First-principles data

GGA-PBEsol predicts that the band of the umbrella of SiH3 bonded to Si (mixed with the umbrella of SiH3 bonded to Ge; one mode per cell) at the reacting site after the step Si2H6(g) → SiH3* + SiH3* (at the two atoms of one dimer (bare Si and bare Ge)) on Si(001)-(2×1) surface terminated with hydrogen except at the reaction site (2.4 nm² cell) (remark: not checked against measurements; the product may have lower forms; rough, from few k-points) has an absolute IR intensity A per cell (E ∥ surface, both directions summed) of 33 km/mol.